First-principles data

Compound; Symmetry; Case; Functional; Result
CeBa2O4; Pbam; -; PBEsol; density ρ 6.30 g/cm3
vacancy-ordered double perovskite Rb2TeCl6; -; H_i; the study of a defect (r2SCAN+rVV10, against HSE06's band edges); "E_form (mid-gap Fermi level, growth conditions favoring the defect) 1.56 eV; ΔE_form(H_i, q = +1) at the VBM -0.03 eV"
Al2H3F3; P1; -; r2SCAN; V/N 9.9 Å³/atom
Ba4ZnO5; Cmcm; -; a learned potential, which relaxed it where DFT didn't; "MLIP equilibrium volume V0 19.11 Å³/atom; formation energy from geometry optimization with a machine learning interatomic potential alone -2.633 eV/atom; energy above hull (E_hull) from relaxation with only a machine learning interatomic potential 60 meV per atom"